Computed values

| formula | space group | system | theory | remark | result |
|---|---|---|---|---|---|
| [WO(C2H3O2)(OH)2(H2O)2] (solvent: water) | - | distorted octahedral, doublet, ligand bound by 1 carboxyl O; ligand, in any protonation state: acetate | B3LYP-D4/C-PCM with no outer waters | - | bond length r(W–O) to the ligand's carboxyl group 2.088 angstrom; tungsten–oxo bond distance 1.721 angstrom; length of the shortest W–OH bond 1.950 angstrom; maximum W–OH bond distance 1.958 angstrom; d_min(W–OH2) 2.156 angstrom; maximum W–O(water) bond length 2.386 angstrom |
| amorphous InGaZnO_x (In/Ga/Zn molar ratio 2/1/3) | - | O atom (neighbours Ga at 1.86 Å (which has 4 O), Zn at 2.02 Å (4 O), Zn at 2.04 Å (4 O), In at 2.20 Å (5 O)), quenched sample no. 2, free of defects, convolved with a 1 eV broadening function, energies calibrated on the observed peak of ZnO | r²SCAN with half a core hole | such values missed their lab check; a learned potential made the glass | rising-edge energy at 0.25 Mb in the O K-edge absorption spectrum 532.51 eV; O K-edge XAS centroid (528–548 eV) 538.76 eV; energy position of peak 1 of 3 in the O K-edge X-ray absorption near-edge structure 534.8 eV; energy of the 2nd of 3 maxima in the oxygen K-edge X-ray absorption spectrum 537.8 eV; O K-edge XAS peak energy E_peak (3rd of 3) 545.8 eV |
| titanium monosilicide | #62 | Cr dopant on a Ti site | PBEsol on r²SCAN geometries | not checked against measurements | heat of solution of chromium (references: bulk Cr and bulk Ti) 1.85 eV |
| bare Ge(100) slab with p(2×2) dimer buckling | - | Zr atom (bonded to 4 Cl, and to Ge of the surface) of intact adsorbed ZrCl4, surface coverage 0.78 nm⁻² | HSE06 ΔSCF on r²SCAN+rVV10 geometries | not checked against measurements; less sure, as electrons probably drifted into a level that the hole pulls down; less sure for a transition metal in a compound | ΔEB(Zr 3d5/2) relative to Zr bound to 4 Cl in ZrCl4(g) -3.21 eV |
| amorphous InGaZnO_x (In/Ga/Zn molar ratio 2/3/1) | - | H atom (of a hydroxyl; nearest O at 0.978 and 2.08 Å; its O has Ga at 1.88 Å (which has 4 O), In at 2.22 Å (5 O)) at interstitial H (charge +1; as a hydroxyl; nearest metals Ga at 2.3 Å, Zn at 2.5 Å, In at 2.6 Å, Ga at 3.0 Å and In at 3.2 Å) | LAK on r²SCAN geometries | such values missed their lab check, which had only other elements; a learned potential made the glass | electric quadrupole coupling constant C_Q of the ²H nucleus 0.259 MHz; asymmetry ηQ of the quadrupole coupling tensor 0.11 |
| N2H4* → NH2NH* + H* on Rh(211) precovered with 2.8 CH2CHCH2/nm² | - | in-plane cell area 1.07 nm² | RPBE//rev-vdW-DF2 | - | ETS − EIS, with the adsorbed reactant as initial state 0.78 eV; change in apparent activation energy relative to the clean surface, both measured from the gas phase 0.71 eV |
| alpha-Al2O3 | R-3c | interstitial Ta, charge +1, spin 1, about S6 symmetry, nucleus: Ta with 6 O at 2.15 Å and 2 Al at 2.30 Å, part of the defect and with the most spin | DD-PBE0 on HSE06 geometries | transition-metal guests' couplings missed their lab check; the orbital term is left out, and may be large; the isotropic part lacks core polarization | ¹⁸¹Ta anisotropic hyperfine parameter b (A∥ = a + 2b) -16.0 MHz |
| splitting of chemisorbed CH3NCH2 into adsorbed CH3NCH and a hydrogen adatom on Al-terminated NiAl(100) | - | - | RPBE//rev-vdW-DF2 | - | ETS − EIS, with the adsorbed reactant as initial state 0.61 eV; ETS relative to the gas-phase reactant -1.23 eV |
| post-abstraction complex for VCl4 + SiCl3 → VCl3 + SiCl4 (gas phase) | - | triplet state | r²SCAN-D4//ωB97X-D3(BJ) | not checked against measurements | ΔH(298 K) relative to separated reactants -164.8 kJ/mol |
| Ru(CH2CHCHCH2)(CO)3 adsorbed on Ru(0001) precovered with 7.5 CO per nm² | - | 1.59 nm² cell | optB88-vdW//rev-vdW-DF2 | the same calculation in rev-vdW-DF2 missed its lab check on clean surfaces; a ligand is bound by another atom than usual; it binds differently on the clean surface | change in adsorption energy relative to the clean surface (positive = weaker binding) 1.17 eV |
| amorphous InGaZnO_x (In/Ga/Zn molar ratio 1/1/4) | - | O atom (bonded to 1 In and 3 Zn at 2.00 to 2.05 Å), defect-free quenched configuration #5 | r²SCAN with semicore states | such values missed their lab check; a learned potential made the glass; the sign means little, as η is near 1 | ¹⁷O quadrupolar coupling constant C_Q -3.16 MHz |
| a P vacancy near the interface of HfO2 on In-terminated InP(001) | - | 2.0 Å into the InP from interface 2, the lower cation-terminated (001) face of InP against HfO2, at a site bonded to 4 In | TASK | one site in one model; a metastable level in HSE06; includes a wider rearrangement of the stack; the same calculation in HSE06 missed its lab check | thermodynamic charge-state transition energy (-1/-2) from the valence band top of InP 1.71 eV |